DFT results

Within LDA, P-site As (As_P) (site 4 of 5) in Mo3WTaP5 (space group P3m1, no. 156) (substitution level 1/20) is found to have a DOS within ~0.4 eV of EF of 0.407 states/eV per atom.
Within revPBE, a two-dimensional crystal of 3R-tantalum(IV) sulfide (N = 2 layers) is found to have a calculated band gap Eg of 0.00 eV.
Within PW91, ZrTiSi2 (space group P21/m) (under +1% of biaxial strain in the (100) plane (on the ordered crystal's own axes)) is found to have a DOS within ~0.4 eV of EF of 0.404 states/eV per atom.
Ga2Al4P2SbAs3 (space group P1) was studied in r2SCAN, where its calculated band gap Eg equals 1.52 eV.
A (110)-oriented surface of Ag3Ni (space group P4/mmm, no. 123) (6.0 Å thick film) was studied in PBEsol (remark: doubtful), where its DOS within ~0.2 eV of EF equals 0.738 states/eV per atom.
Within PBE0@PBE, a (10-10)-oriented surface of AlInO3 (space group P63/mmc, no. 194) (11.3 Å thick film) is found to have a calculated band gap Eg of 3.65 eV.
dibarium nitride (space group R-3m, no. 166) was studied in PBE, where its DOS within ~0.4 eV of EF equals 0.542 states/eV per atom.
Within PBE, the (010) surface of CrB-type YGe (space group Cmcm) (10.8 Å film) is found to have a surface energy σ of 0.95 J/m2.
A two-dimensional crystal of ordered AlSe0.5S0.5 (space group P63mc, no. 186) (N = 3 layers) was studied in PBE+D3, where its hole conductivity effective mass (directional harmonic mean) equals 4.667 mₑ.
Within r2SCAN, Zn5MgS3Te3 (space group P31m, no. 157) is found to have a conduction-band effective mass of 0.18 mₑ.
A (001)-oriented surface of cerussite (lead(II) carbonate) (space group Pnma, no. 62) (17.1 Å thick film) was studied in PBE, where its average distance from each atom to its closest neighbor equals 1.553 Å, its extent of the slab's atomic coordinates along the surface normal equals 15.87 Å and its minimum distance between any two atoms equals 1.270 Å.
PbSiGe2 (space group R3m) was studied in PBE, where its formation energy equals 0.22 eV/atom.
Within r2SCAN, Hf4CN3 (space group R-3m, no. 166) is found to have a DOS within ~0.4 eV of EF of 0.230 states/eV per atom.
Within rev-vdW-DF2, a neutral Zr self-interstitial (Zr_i) in zirconium monocarbide (space group R3m, no. 160) (28-atom host supercell, C-rich regime) is found to have an E_form of 3.83 eV.
Within PBEsol, the (110) surface of Fe2CoNi (space group P4/mmm) (4.1 Å film) (remark: doubtful: the cells may differ in a second way, such as a distortion that only some of them made, so their differences needn't come from the stated change) is found to have a DOS within ~0.2 eV of EF of 0.726 states/eV per atom and a spin polarization around the Fermi energy of -58.91 %.
Within LDA, a (10-10)-oriented surface of NiAs-type titanium(II) sulfide (5.5 Å thick film) is found to have an average distance from each atom to its closest neighbor of 2.366 Å, an extent of the slab's atomic coordinates along the surface normal of 4.654 Å and a minimum distance between any two atoms of 2.347 Å.
A neutral Th vacancy defect (Vac_Th) in Th2N2Se (space group I4/mmm, no. 139) (periodic cell with 25 atoms) was studied in AM05 (remark: doubtful: the moment doesn't fit the electron count, so bands are partly filled on this k-mesh), where its calculated max. energy gap near EF equals 1.502 eV and its calculated energy gap between occupied and unoccupied states equals 0.000 eV.
Within PBEsol, the (11-20) surface of Sn3C2Ge (space group P3m1) (3.7 Å film) is found to have a VBM depth below vacuum of 4.82 eV.
A (10-10)-oriented surface of vanadium hemicarbide (space group P-3m1, no. 164) (7.5 Å thick film) was studied in PBEsol, where its DOS within ~0.2 eV of EF equals 1.026 states/eV per atom.
Within PBEsol, a (0001)-oriented surface of rhombohedral elemental bismuth (space group R-3m, no. 166) (11.6 Å thick film) (remark: doubtful) is found to have a DOS within ~0.2 eV of EF of 0.105 states/eV per atom.
Ga substituting for Cu in CuTi2S4 (space group I41/amd) (1 in 4) was studied in LDA (remark: doubtful: it includes the strain energy of another functional's geometry), where its ΔE_sub equals -0.12 eV.
Within PBE+D3(BJ), a two-dimensional crystal of SnTiSe4 (space group P2/m, no. 10) (1-layer-thick film) is found to have an energy of cleavage of 0.42 J/m2.
Within PBEsol, In-site Pb (Pb_In) (site 2 of 2) in Al2GaIn2N5 (space group R3m, no. 160) (substitution level 1/6) (remark: doubtful) is found to have a net spin magnetization integrated over the cell of 0.442 μ_B and a largest atomic spin magnetic moment of 0.111 μ_B.
Ge9Si11P (space group Cm, no. 8) (near pair) was studied in SevenNet-0 (machine-learned potential), where its pair association energy (negative favors association) equals 0.243 eV.